First-principles data

Formula  Case  Method  Remark  Result
Sc in the Σ17 (410)[001] symmetrical tilt grain boundary of fcc Cu  substituting for Cu, 3.79 solute atoms per nm²  PBEsol + Landauer transport  the same calculation in r2SCAN missed its lab check on pure metals' clean boundaries; may not be converged  specific resistance added to the clean boundary's 0.126 fΩ m²; specific resistance 0.254 fΩ m²; mean electron reflection probability 22.5 %; Landauer conductance per area 0.8837 ×10¹⁵ S/m²
interstitial O at the asymmetric 35.4° grain boundary (1 -4 1)/(-11 -4 5) (Σ27) in fcc Ir  site ranked 64 of 123 from the most stable by a learned potential, 1.06 solute atoms per nm²  r2SCAN + Landauer transport  this method missed its lab check on pure metals' clean boundaries  specific resistance added to the clean boundary's 0.129 fΩ m²; specific resistance 0.751 fΩ m²; mean electron reflection probability (incident from the (1 -4 1) grain) 60.8 %; mean electron reflection probability (incident from the (-11 -4 5) grain) 60.0 %; Landauer conductance per area 0.8052 ×10¹⁵ S/m²
Ti substituted on the Co site at the CoSi2 (fluorite) Σ9 (221)[1-10] symmetric tilt boundary  2.36 solute atoms per nm²  LAK + Landauer transport  the same calculation in r2SCAN missed its lab check on pure metals' clean boundaries; the solute changed the boundary's structure; may not be converged  specific resistance added to the clean boundary's 0.4 fΩ m²; specific resistance 2.45 fΩ m²; mean electron reflection probability 66.4 %; Landauer conductance per area 0.2709 ×10¹⁵ S/m²
Ag occupying the Cu site at the (211) twin boundary in θ-CuAl2  2.71 solute atoms per nm²  PBEsol + Landauer transport  the same calculation in r2SCAN missed its lab check on pure metals' clean boundaries; may include another fault beside the boundary; may not be converged  specific resistance added to the clean boundary's 0.029 fΩ m²; specific resistance 0.896 fΩ m²; mean electron reflection probability 46.9 %; Landauer conductance per area 0.5238 ×10¹⁵ S/m²
Mg at the Σ11 (113)[1-10] STGB of Rh (fcc)  substituting for Rh, 2.78 solute atoms per nm²  r2SCAN + Landauer transport  this method missed its lab check on pure metals' clean boundaries; may not be converged  specific resistance added to the clean boundary's 0.196 fΩ m²; specific resistance 0.391 fΩ m²; mean electron reflection probability 48.0 %; Landauer conductance per area 1.229 ×10¹⁵ S/m²
W-for-Si substitution at the (113) twin boundary of C54-TiSi2  2.79 solute atoms per nm², with a the shortest axis and c the longest  r2SCAN + Landauer transport  this method missed its lab check on pure metals' clean boundaries; may not be converged  specific resistance added to the clean boundary's 0.070 fΩ m²; specific resistance 1.74 fΩ m²; mean electron reflection probability 51.1 %; Landauer conductance per area 0.2936 ×10¹⁵ S/m²
Ti occupying the Al sublattice at the Σ9 (221)[1-10] symmetric tilt boundary of CsCl-structured NiAl  4.06 solute atoms per nm²  PBEsol + Landauer transport  the same calculation in r2SCAN missed its lab check on pure metals' clean boundaries; a lower structure may exist; may not be converged  specific resistance added to the clean boundary's 0.25 fΩ m²; specific resistance 1.31 fΩ m²; mean electron reflection probability 58.3 %; Landauer conductance per area 0.4437 ×10¹⁵ S/m²
W occupying the Al sublattice at the Σ9 (221)[1-10] symmetric tilt boundary of CsCl-structured RuAl  3.75 solute atoms per nm²  r2SCAN + Landauer transport  this method missed its lab check on pure metals' clean boundaries; the solute hardly binds there; the solute's site lies off the boundary plane; may not be converged  specific resistance added to the clean boundary's 0.493 fΩ m²; specific resistance 1.34 fΩ m²; mean electron reflection probability 65.0 %; Landauer conductance per area 0.4835 ×10¹⁵ S/m²
S at the symmetric (11-22)[1-100] tilt GB in Ru (hcp)  substituting for Ru, 1.06 solute atoms per nm²  PBEsol + Landauer transport  the same calculation in r2SCAN missed its lab check on pure metals' clean boundaries; may not be converged  specific resistance added to the clean boundary's 0.090 fΩ m²; specific resistance 0.484 fΩ m²; mean electron reflection probability 44.7 %; Landauer conductance per area 0.9244 ×10¹⁵ S/m²
N at the Σ5 (210)[001] symmetric tilt boundary in body-centred cubic W  interstitial, 1.11 solute atoms per nm²  r2SCAN + Landauer transport  this method missed its lab check on pure metals' clean boundaries; the functionals differ widely on the added resistance; may not be converged  specific resistance added to the clean boundary's -0.030 fΩ m²; specific resistance 1.39 fΩ m²; mean electron reflection probability 54.2 %; Landauer conductance per area 0.3901 ×10¹⁵ S/m²
MnP-type NiSi (111) twin boundary with Cu in place of Si  2.63 solute atoms per nm²  r2SCAN + Landauer transport  this method missed its lab check on pure metals' clean boundaries; the solute hardly binds there; the solute's site lies off the boundary plane; may not be converged  specific resistance added to the clean boundary's 0.1 fΩ m²; specific resistance 1.65 fΩ m²; mean electron reflection probability 50.3 %; Landauer conductance per area 0.3042 ×10¹⁵ S/m²
Mg at the Σ11 (332)[1-10] symmetric tilt grain boundary in fcc Al  substituting for Al, 0.89 solute atoms per nm²  LAK + Landauer transport  the same calculation in r2SCAN missed its lab check on pure metals' clean boundaries; may not be converged  specific resistance added to the clean boundary's -0.003 fΩ m²; specific resistance 0.378 fΩ m²; mean electron reflection probability 34.0 %; Landauer conductance per area 0.8988 ×10¹⁵ S/m²
Zn-doped Σ11(113)[1-10] symmetric tilt grain boundary in bcc Mo  substituting for Mo, 1.01 solute atoms per nm²  r2SCAN + Landauer transport  this method missed its lab check on pure metals' clean boundaries; may not be converged  specific resistance added to the clean boundary's 0.029 fΩ m²; specific resistance 0.887 fΩ m²; mean electron reflection probability 52.0 %; Landauer conductance per area 0.5858 ×10¹⁵ S/m²